First-principles data

Crystal & Symmetry & System & Functional & Remark & Result \\
\hline
B1 magnesium oxide & - & H_i-Na_Mg, charge -1, spin 1/2, about C3v symmetry, nucleus: Mg with 6 O at 2.05 to 2.11 Å, 3.55 Å from the atom with the most spin, mean of 3 alike & r2SCAN on HSE06 geometries & this charge is never the stable one & ²⁵Mg quadrupolar coupling constant CQ -2.76 MHz; atomic spin population (Voronoi partitioning) 0.002 electrons \\
bare W(110) slab & - & F atom (bonded to C; one of 3 alike) of intact adsorbed CF3COOH, coverage 0.88 per nm² & r2SCAN+rVV10 & - & bond distance R(F–C) 1.34 Å; z coordinate relative to the highest non-hydrogen atom of the slab without adsorbate 3.6 Å \\
a free-standing (112) film of 8 cation layers cut from tetragonal (P42/nmc) Hf0.5Zr0.5O2 & - & indexed on a 3.6 × 3.6 × 5.2 Å cell, Hf and Zr in alternate planes, with 1 × (O replaced by NH) on each face per 37 Å² cell & one-shot HSE06 on r2SCAN+rVV10 orbitals and geometries & not checked against measurements; it may have no barrier to the lower form; sensitive to the arrangement of H; only metastable; the k-mesh can miss a band edge & electron affinity E_vac − EC (bulk EC, avg. of both faces) 1.27 eV \\
alpha-alumina & - & H_i-Si_Al, net spin 1 μB at charge -1 and 0 μB at charge -2, in a metastable form at charge -2 & DFT-HSE06 & - & configuration-coordinate difference ΔQ between the q = -1 and q = -2 equilibrium geometries 1.64 amu^½ Å; largest shift in atomic position between the relaxed -1 and -2 charge states 0.15 Å \\
reaction Mo((CH3)3CN)2Cl2* → Mo((CH3)3CN)2Cl* + Cl* on Mo(110) precovered with 9.1 NH per nm² & - & 1.75 nm² cell & optB88-vdW//rev-vdW-DF2 & the same calculation in rev-vdW-DF2 missed its lab check on clean surfaces' barriers; the layer has a lower arrangement that the search missed; the barrier may be far too high, as the path may not begin at the reactant's lowest pose; no saddle was found on the path; the clean surface's value is doubtful & E_top − E_top(clean surface) for the proposed reaction path, both vs. gas phase 2.18 eV \\
cubic scandium oxide & Ia-3, cubic & indium hopping between interstitial positions, path: the lowest for long-range travel, charge +3 & DFT-r2SCAN & a rival form or path lies close; not checked against measurements & volume of migration, defined as +∂Em/∂p 7.5 Å³; minimum ∂Em/∂ε_biax over orientations, (001) plane, tensile strain positive -120 meV/%; strain derivative of the migration barrier for biaxial strain in the (001) plane (tensile positive), maximum over orientations -67 meV/%; minimum strain derivative of the migration barrier over orientations, uniaxial stress along [110] (tensile strain positive) -68 meV/%; upper limit over orientations of the slope of hopping barrier versus tensile strain, uniaxial loading along [110] -2 meV/% \\
single-silanol-terminated (101) surface of α-cristobalite SiO2 with a hydroxyl density of 4.9 nm⁻² & - & etch step (*O)3Si(NH2) + HCl(g) → (*O)3SiCl + NH3(g) (HCl replacing NH2), 1.63 nm² cell & HSE06-D3(BJ)//r2SCAN+rVV10 & r2SCAN+rVV10 missed its lab check on barriers; a higher saddle may lie on the way; the saddle covers only a later part of the step & activation barrier relative to the adsorbed reactants 0.79 eV \\
Si dangling bond (backed by three C) with P in place of the Si near the interface of nitrided SiO2 on the polar faces of 4H-SiC & - & 0.7 Å into the 4H-SiC from interface 1, the Si face, (0001), of 4H-SiC against nitrided SiO2 & DFT-HSE06 & one site in one model; one charge is only metastable; this method missed its lab check & E(+2/+1) − EV in terms of the 4H-SiC valence band edge -0.12 eV \\